Simulation summary

initially bare 4H-SiC(11-20), after adsorbing 22.4 O per nm², 1.07 nm² cell by r²SCAN+rVV10 (remark: a lower structure may exist; a rebuilt layer, which a real surface needn't reach; this method missed its lab check on level shifts) => valence band maximum of the slab's upper half relative to vacuum -7.28 eV, E_CBM − E_vac for the slab's top half -4.45 eV